DFT results

SnO2 (C2), +2% biaxial strain in the (001) plane, other dimensions held by PET-OMAD-S (machine-learned potential) -> energy relative to the unstrained cell 2.883 meV/atom, mean in-plane stress, positive in tension 0.867 GPa
Ni3PdCo3Fe (P-4m2), +2.4% uniaxial strain along [001], other dimensions held by SevenNet-0 (machine-learned potential) -> energy relative to the unstrained cell 4.879 meV/atom, uniaxial stress, positive in tension 5.540 GPa
BiNaS2 (R-3m), +0.75% biaxial strain in the (0001) plane by PBE -> energy relative to the unstrained cell 0.737 meV/atom, mean in-plane stress, positive in tension 0.679 GPa
LaZn2 (Imma), +1.6% biaxial strain in the (001) plane, other dimensions held by PET-OMAD-S (machine-learned potential) (remark: doubtful: it relaxed to a cell whose proportions differ from the given one's by over 8%) -> energy relative to the unstrained cell 4.581 meV/atom, mean in-plane stress, positive in tension 2.180 GPa
Nb2CN (R-3m), +1% biaxial strain in the (10-10) plane by SevenNet-0 (machine-learned potential) -> energy relative to the unstrained cell 2.674 meV/atom, mean in-plane stress, positive in tension 3.770 GPa
Co3NiSi8 (Cmmm), +1.6% biaxial strain in the (010) plane by GFN1-xTB (tight binding) -> energy relative to the unstrained cell 2.686 meV/atom, mean in-plane stress, positive in tension 2.016 GPa
Mg2GeSiN4 (Pc), +1.6% uniaxial strain along [100], other dimensions held by PET-MAD-S 1.6+D3(BJ) (machine-learned potential) -> energy relative to the unstrained cell 2.689 meV/atom, uniaxial stress, positive in tension 4.897 GPa
ordered Ta0.6Nb0.4C (C2/m), -2.4% biaxial strain in the (001) plane by PET-OMat-S (machine-learned potential) -> energy relative to the unstrained cell 26.12 meV/atom, mean in-plane stress, positive in tension -15.94 GPa
ordered CdS0.5Se0.5 (I212121), +1% biaxial strain in the (001) plane by PET-OMat-S (machine-learned potential) -> energy relative to the unstrained cell 0.740 meV/atom, mean in-plane stress, positive in tension 0.430 GPa
rocksalt ScN, +3% uniaxial strain along [001], other dimensions held by MACE-MPA-0+D3(BJ) (machine-learned potential) -> energy relative to the unstrained cell 12.03 meV/atom, uniaxial stress, positive in tension 10.75 GPa
Zn3STe2 (C222), +2.4% biaxial strain in the (001) plane, other dimensions held by MACE-MPA-0 (machine-learned potential) -> energy relative to the unstrained cell 9.484 meV/atom, mean in-plane stress, positive in tension 2.284 GPa
Ge5Sn (I-4m2), +1.5% uniaxial strain along [001] by GFN1-xTB (tight binding) -> energy relative to the unstrained cell 1.092 meV/atom, uniaxial stress, positive in tension 0.918 GPa
Ni2PdRuGe4 (Pm), -1.5% biaxial strain in the (001) plane by PET-OMat-S (machine-learned potential) -> energy relative to the unstrained cell 4.144 meV/atom, mean in-plane stress, positive in tension -3.037 GPa
ordered InSb0.6As0.4 (I-4m2), -0.75% biaxial strain in the (001) plane by PBE (remark: doubtful) -> energy relative to the unstrained cell 0.702 meV/atom
Cd3SeTe2 (I-4m2), +1.6% biaxial strain in the (001) plane, other dimensions held by bond-order (force field) -> energy relative to the unstrained cell 4.554 meV/atom, mean in-plane stress, positive in tension 1.390 GPa
ReMo2WS8 (Pmm2), +1.5% uniaxial strain along [001], other dimensions held by PBE+D3(BJ) -> energy relative to the unstrained cell 2.236 meV/atom, uniaxial stress, positive in tension 2.806 GPa
high quartz (SiO2), -3% biaxial strain in the (11-20) plane by non-SCC DFTB (tight binding) -> energy relative to the unstrained cell 15.62 meV/atom, mean in-plane stress, positive in tension -6.338 GPa
LiCaAlF6 (P-31c), +1.5% biaxial strain in the (0001) plane, other dimensions held by PET-OMat-S (machine-learned potential) -> energy relative to the unstrained cell 2.460 meV/atom, mean in-plane stress, positive in tension 2.095 GPa
Na2Te (Fm-3m), +2.4% uniaxial strain along [111] by MACE-MPA-0+D3(BJ) (machine-learned potential) -> energy relative to the unstrained cell 1.791 meV/atom, uniaxial stress, positive in tension 0.789 GPa
wurtzite MgTe, +1.6% biaxial strain in the (11-20) plane by r²SCAN+rVV10 -> energy relative to the unstrained cell 3.099 meV/atom, mean in-plane stress, positive in tension 0.954 GPa
vacancy-ordered double perovskite SnCs2Cl6 (Fm-3m), +1.2% biaxial strain in the (001) plane by vdW-DF-cx -> energy relative to the unstrained cell 0.570 meV/atom, mean in-plane stress, positive in tension 0.227 GPa
Cd2Ba3Sb4 (C2/m), -1% uniaxial strain along [010] by WC -> energy relative to the unstrained cell 0.473 meV/atom, uniaxial stress, positive in tension -0.397 GPa
FeSbAs (Pmn21), +0.5% biaxial strain in the (001) plane by PBE -> energy relative to the unstrained cell 0.748 meV/atom, mean in-plane stress, positive in tension 1.402 GPa
ordered Hf0.25Zr0.75O2 (P-4m2), -1.6% uniaxial strain along [001] by PBE -> energy relative to the unstrained cell 2.582 meV/atom, uniaxial stress, positive in tension -4.426 GPa